Simulation summary

Formula; Space group; Method; Valence-band separation Ev1 − Ev2 within the VBM spin channel [eV]
copper magnesium fluoride (CuMgF4); I4/mcm, No. 140; r2SCAN; 0.00
Ba2 Cl2 Co1 O6 Se2; Pnnm, No. 58; r2SCAN+U; 0.00